Calculated properties

| Crystal | Space group | System | experiment | Functional | Remark | Result |
|---|---|---|---|---|---|---|
| LN-type zinc metastannate | - | +2.25% [0001] uniaxial strain, lateral dimensions fixed | unstrained ZnSnO3 (R3c): band gap = 3.4 eV | DFT-HSE06 | - | calculated minimum vertical band gap 2.928 eV |
| BaSiF6 (barium hexafluorosilicate) | R-3 | - | - | PET-MAD-S 1.6 (machine-learned potential) | - | frequency of the lowest Γ-point optical mode (negative values denote imaginary frequencies) 76.05 cm^-1 |
| HIrS2 | R3m | - | - | MACE-MPA-0 (machine-learned potential) | doubtful: it relaxed to a cell whose proportions differ from the given one's by over 8% | single-crystal elastic constant C44 2.89 GPa; Poisson's ratio (Voigt–Reuss–Hill average) 0.315 |
| YGa6AlN8 | P-42m | - | - | DFT-PBEsol | - | static dielectric constant κ 11 |
| zinc iridium telluride (ZnIr2Te4) | Fd-3m | - | - | DFT-PBEsol | - | Voigt–Reuss–Hill shear modulus 36.17 GPa; isotropic Young's modulus in the Voigt–Reuss–Hill (VRH) scheme 94.40 GPa; single-crystal elastic constant C11 122.8 GPa; single-crystal elastic constant C12 59.46 GPa; single-crystal elastic constant C44 39.54 GPa |
| PdNi2AgSn2 | Cmmm | +2.4% biaxial strain in the (100) plane | - | DFT-HSE06 | - | calculated electronic band gap 0.0 eV |
| Y2Se3 (yttrium(III) selenide) | C2/m | (001) biaxial strain, ε = +1.5% | - | DFT-HSE06 | - | calculated minimum vertical band gap 2.508 eV; strain-induced change in total energy 3.537 meV atom⁻¹; average in-plane stress (tensile positive) 1.279 GPa |
| HfZrSe2Te2 | Cm | +1.5% biaxial strain in the (100) plane | - | r2SCAN+D3(BJ)-ATM | - | V/N 29 Å³/atom |